Computed values

one Ti-for-Si substitution 5.6 Å deep in ZrSi2(021) with Si termination, c < a < b setting, Ti moves off the lattice site on relaxation; rev-vdW-DF2; Ti height above the topmost atoms of the clean surface -5.95 Å; Ti off-centering distance 0.91 Å; distance between Ti and the closest Si atom 2.73 Å; distance between Ti and the closest Zr atom 2.75 Å; q_Bader(Ti) 0.80 e; maximum relaxation distance of any host atom 0.43 Å